Simulation summary

Q: What does r²SCAN give for RhPtZnSn in Pmmm (remark: doubtful)?
A: The average Fermi velocity is 9.084 10⁵ m/s.

Q: What does LDA (VWN) give for Ti2VAu in P4/mmm?
A: The average Fermi velocity is 3.116 10⁵ m/s.